BMe3 adsorbed on amorphous SiO2 with 4.1 OH per nm², coverage 0.69 per nm², intact by r²SCAN+rVV10 (remark: one small patch, and a learned potential made the glass; the surface is metastable, as it has a lower form) → E_def(surface) 0.02 eV, ΔE_def of the adsorbate 0.02 eV, interaction energy between the deformed adsorbate and the deformed surface -0.63 eV, E_ads,nl (nonlocal dispersion part of the adsorption energy) -0.38 eV
Hf2Si2O5N2 in the amorphous state, reaction Hf-N + NH3 → Hf-NH2 + H-N of one molecule with one Hf-N bond, at one 2.06 Å bond picked for a low transition state, with the attacked Hf bonded to 3 O and 2 N, and the leaving N to 4 Hf at angles of 94°, 103° and 136° to the bond by r²SCAN on r²SCAN+rVV10 geometries (remark: barely checked against measurements; a learned potential made the glass; other bonds change too; probably about 0.2 eV too low, to judge by coupled cluster on molecules; the search is unsure in glasses with a metal; the attacked bond doesn't fully break) → ΔE‡ (relative to the separated gas molecule and glass) 0.33 eV, ETS − E(lowest state of the molecule beside the bond) 1.47 eV
HfF4(100), reaction Hf* + 4 F* + 2 SiI4(g) → Hf vacancy + HfF2I2(g) + 2 SiFI3(g) at a top Hf atom (originally bonded to 6 F), 1.52 nm² cell by rev-vdW-DF2//r²SCAN+rVV10 (remark: r2SCAN+rVV10 missed its lab check on which materials etch) → net reaction energy per atom removed 2.42 eV
NO(ads) on Ir(111) (1.9 CH3C5H4/nm² preadsorbed), 1.61 nm² cell by optB88-vdW//rev-vdW-DF2 (remark: the same calculation in rev-vdW-DF2 missed its lab check on clean surfaces) → chemisorption or physisorption energy (negative if bound) -2.24 eV
TiSi2 (titanium silicide) (space group Fddd, #70), He trapped at a vacancy of Ti by r²SCAN (remark: not checked against measurements) → log10 of the vacancy concentration per host atom required to trap 50% of the He at 100 °C -36.7, log10 of the vacancy concentration per host atom required to trap 50% of the He at 400 °C -20.2, log10 of the vacancy concentration per host atom required to trap 50% of the He at 800 °C -12.5
amorphous InGaZnO_x (In/Ga/Zn molar ratio 3/1/2), Zn atom (bonded to 5 O at 1.91 to 2.31 Å), defect-free, quenched sample 1 by HSE06 on r²SCAN geometries (remark: such values missed their lab check; a learned potential made the glass; the sign means little, as η is near 1) → nuclear quadrupole coupling constant C_Q of ⁶⁷Zn 15.8 MHz
the reaction W(C6H6)2* → W(C6H6)* + C6H6* on Si-terminated tetragonal WSi2(112) by optB88-vdW//rev-vdW-DF2 (remark: the same calculation in rev-vdW-DF2 missed its lab check; the path may rise further; the barrier may be far too high, as the path may not begin at the reactant's lowest pose; only an estimate, as no saddle converged) → activation energy (Ea) relative to the adsorbed reactant state 2.08 eV, energy of the activated complex relative to the reactant in the gas phase 0.70 eV
intermetallic Al3Ta (space group I4/mmm, #139), interstitial O atom (O_{i}), D022 structure by PBEsol (remark: not checked against measurements) → formation energy above that of the most favorable O site, at the Al-rich extreme where the formation energy of a native defect falls to zero 1.89 eV, formation energy above that of the most favorable O site, at the Ta-rich extreme where the formation energy of a native defect falls to zero 0.00 eV, formation energy relative to the most stable O site, at the midpoint of the chemical potential range 0.76 eV
OH-terminated amorphous InGaZnO4 (6.9 OH nm⁻²), C atom (bonded to 3 H and Ga; one of 3 alike) of intact adsorbed GaMe3, coverage 0.86 per nm² by HSE06 ΔSCF on r²SCAN+rVV10 geometries (remark: its lab check passed, but had no case like this; one small patch, and a learned potential made the glass; the surface is metastable, as it has a lower form; at best metastable, as a reacted form is lower) → C 1s XPS peak position on a binding-energy scale zeroed at the adsorbate-free surface's vacuum level and calibrated with one measured line 288.29 eV
intermetallic CuAu (space group P4/mmm, #123), slip by 1/6[11-2] on (111) by r²SCAN (remark: not checked against measurements) → maximum restoring stress, relaxation along the plane normal only 6.62 GPa, generalized stacking fault energy (GSFE) at the end of the slip path, relaxed only normal to the fault plane 215 mJ/m²
gas-phase reaction between MoCl4 and SiH3 yielding MoCl3 and SiH3Cl by abstraction by transition-state theory with Eckart tunneling on CCSD(T)//ωB97X-D3(BJ) (remark: not checked against measurements; in ωB97M-V at 300 °C it's limited by collisions, so only an upper bound; overstated, as the saddle lies below the reactants; its basis overbinds saddles with such heavy atoms, so the barrier is probably too low) → log10 of the bimolecular rate constant in cm³/(molecule·s) at 100 °C (high-pressure limit) -9.4, log10 of the bimolecular rate constant in cm³/(molecule·s) at 200 °C (high-pressure limit) -9.9, log10 of the bimolecular rate constant in cm³/(molecule·s) at 300 °C (high-pressure limit) -10.4, log10 of the bimolecular rate constant in cm³/(molecule·s) at 400 °C (high-pressure limit) -10.9
CoSi2 (cobalt silicide) (space group Fm-3m, #225), fluorite-type structure, in tension along [111], other stresses relaxed by r²SCAN → lateral strain ε_lat parallel to [1-10] at 1% axial extension -0.3 %, lateral strain ε_lat parallel to [1-10] at 2.5% axial extension -0.7 %, lateral strain ε_lat parallel to [1-10] at 5% axial extension -1.4 %, lateral strain ε_lat parallel to [1-10] at 7.5% axial extension -2.2 %, lateral strain ε_lat parallel to [1-10] at 8.8% axial extension -2.6 %
N at the Ru/TiN coincidence phase boundary, (0001) plane of Ru against the Ti-terminated (111) plane of TiN, one solute atom per 1.01 nm², matched at 16:13 surface cells, rotated by 13.9°, TiN strained by 0.3% and 0.3% by PBEsol (remark: the same calculation in r2SCAN missed its lab check; an idealized interface, with no sites tried inside the TiN; the conductor would break within itself first) → Δ(2γ_int) per solute atom in the Rice-Wang model, solute on the Ru fracture surface (negative = embrittling) -0.07 eV
Cu2HfIn (space group Fm-3m) by HSE06 (remark: not checked against measurements) → ρ₀λ product (constant mean free path approximation) 12.7 ×10⁻¹⁶ Ω m²
P42/nmc HfO2 containing 6.25 cation% Y, 3.12 cation% Ti and compensating vacancies on 1.56% of O sites, stress-free, one quasi-random Hf29Y2TiO63 cell by HSE06 (remark: not checked against measurements; the tetragonal cell is distorted, and is tetragonal only on average) → tr(ε∞)/3 4.42
gas-phase dissociation GaF3(OMe2) → GaF3 + Me2O by B2GP-PLYP-D3(BJ)//ωB97X-D3(BJ) (remark: not checked against measurements) → energy required to break the bond at T = 0 K 1.35 eV